[r2SCAN] BaCa2Mg (#123), (110) face, film thickness 11.1 Å: surface energy = 0.44 J/m²
[TM] CaInAlS4 (#63), neutral H_{i}, 28-atom supercell, referenced to the pure elements (remark: doubtful: it includes the strain energy of another functional's geometry): defect formation energy = 1.08 eV
[r2SCAN] GeSi3C (#166), neutral Si_{C}, calculated in a cell of 40 atoms: density of states within about 0.4 eV of the Fermi level = 0.050 states/eV per atom
[PET-MAD-S 1.6 (machine-learned potential)] Sc3Pd2Zn (P4/mmm): shear modulus (Hill average) = 39.06 GPa, Young's modulus (Hill average) = 102.2 GPa, elastic constant C11 = 132.9 GPa, elastic constant C12 = 68.30 GPa, elastic constant C13 = 67.76 GPa, elastic constant C33 = 127.0 GPa